Within HSE, a complex of O-site F and O-site F (F_O–F_O) in sapphire (Al2O3) (charge -1, spin 1/2, about C1 symmetry, nucleus: Al with 1 F at 1.89 Å and 2 O at 1.89 to 1.93 Å, with the most spin) (remark: this charge is never the stable one; the isotropic part lacks core polarization) is found to have an a_iso(²⁷Al) of 3.07 MHz and a ²⁷Al dipolar hyperfine coupling b (A_∥ = a_iso + 2b) of 34.0 MHz.
Within DD-PBE0 on HSE06 geometries, Y on Al's site next to interstitial N in wurtzite AlN [P63mc] (charge +1, spin 1, about C1 symmetry, nucleus: Al with 4 N at 1.84 to 1.88 Å, 2.75 Å from the atom with the most spin) (remark: the isotropic part lacks core polarization) is found to have an a_iso(²⁷Al) of 29.2 MHz and a ²⁷Al dipolar hyperfine coupling b (A_∥ = a_iso + 2b) of 5.25 MHz.